| Formula | Space group | System | Method | Remark | Isotropic ²⁹Si hyperfine coupling a [MHz] | Axial ²⁹Si hyperfine coupling b (A∥ = a + 2b) [MHz] |
|---|---|---|---|---|---|---|
| 4H-silicon carbide | P63mc, #186 | Si_{C}-Al_{Si} pair, 4H polytype, charge 0, spin 1/2, on the quasi-cubic site of C and the quasi-cubic site of Si, about C3v symmetry, nucleus: Si with 3 Si at 2.16 to 2.17 Å and 1 Al at 2.36 Å, part of the defect and with the most spin | r²SCAN on HSE06 geometries | the isotropic part lacks core polarization | -145 | -60.1 |